r2SCAN+rVV10 gives Pca2₁ ZrO2 with 6.25% Ce on the cation sites ((111) layer biaxially strained by -2%, one Zr30Ce2O64 quasirandom cell, no configurational averaging) a mean Born effective charge of Ce of 5.57 e, a mean Born effective charge of Zr of 5.41 e and a mean Born effective charge of O of -2.71 e.

r2SCAN+rVV10 predicts that the P21/c monoclinic phase of Hf0.5Zr0.5O2 with Ce dopants occupying 6.25% of cation sites (epitaxially strained to the (001) plane of the polar phase at +3% biaxial strain, in its own lowest-energy orientation, single Hf15Zr15Ce2O64 SQS) has a mean Born effective charge of Ce of 5.46 e, a mean Born effective charge of Hf of 5.21 e, a mean Born effective charge of Zr of 5.27 e and a mean Born effective charge of O of -2.63 e.

r2SCAN+rVV10 gives 12.5% Ce-substituted polar orthorhombic HfO2 (space group Pca21), clustered dopant configuration (Hf28Ce4O64 supercell, zero stress) a mean Born effective charge of Ce of 5.49 e, a mean Born effective charge of Hf of 5.27 e and a mean Born effective charge of O of -2.65 e.

r2SCAN+rVV10 gives monoclinic (P21/c) HfO2 with Ce on 6.25% of the cation sites (clamped to the polar phase's (111) plane at +3% biaxial strain, in its own lowest orientation, one quasi-random Hf30Ce2O64 cell) a mean Born effective charge of Ce of 5.53 e, a mean Born effective charge of Hf of 5.18 e and a mean Born effective charge of O of -2.60 e.

r2SCAN+rVV10 predicts that monoclinic (P21/c) Hf0.25Zr0.75O2 with Ce on 3.12% of the cation sites (stress-free, one quasi-random Zr24Hf7CeO64 cell) has a mean Born effective charge of Ce of 5.50 e, a mean Born effective charge of Zr of 5.30 e, a mean Born effective charge of Hf of 5.23 e and a mean Born effective charge of O of -2.64 e.